First-principles data

compound; space group; system; method; result; lab value
Sb2S3; -; sheet; HSE06 hybrid DFT; calculated lowest direct bandgap 2.079 eV; -
SiC; P3m1; +3% uniaxial strain along [0001], other dimensions held; RPBE; average electron effective mass 0.36 m0; unstrained SiC (phase not stated): electron mass 0.6 m_e